Formula	Theory	Interface dipole [eV]
Pd₇Se₄ (100) (P2₁2₁2) deposited on Cu₂CdSnS₄ (103) (I4̄2m)	r2SCAN+rVV10	-0.03
AlInAs₂ (001) (P4̄m2) [zincblende (100)] deposited on InAs (100) (F4̄3m), fit 4	r2SCAN+rVV10	0.28
Fe (110) (Im3̄m) deposited on SiO₂ (110) (I4̄2d)	r2SCAN+rVV10	0.04
Si₃Ge (112) (P4̄m2) [diamond structure (110)] deposited on ZnS (110) (F4̄3m)	r2SCAN+rVV10	0.32
P4/mmm TiAlN2(001) [rock salt (100)] on Ia-3d Y3Al5O12(110)	r2SCAN+rVV10	0.45
SrTiO₃ (110) (Pm3̄m) deposited on SrUO₄ (112̄0) (R3̄m)	r2SCAN+rVV10	2.53
Rh (111) (Fm3̄m) deposited on B₄C (010) (Cm)	r2SCAN+rVV10	0.40
Ga₄GeO₈ (001) (C2/m) deposited on Zn₂SnO₄ (001) (Imma) [spinel (100)]	r2SCAN+rVV10	2.06
BiScO₃ (010) (Cc) deposited on ScAlN₂ (010) (Pmc2₁) [wurtzite (10-10)]	r2SCAN+rVV10	0.37
CuAlSe₂ (110) (I4̄2d) deposited on SiGe (110) (F4̄3m)	r2SCAN+rVV10	-0.23
R-3m Ba2NF(0001) on R3m Sb2TeSe2(0001)	r2SCAN+rVV10	-1.44
P63/mmc Tb(0001) on P3121 BiPO4(10-10)	r2SCAN+rVV10	-1.90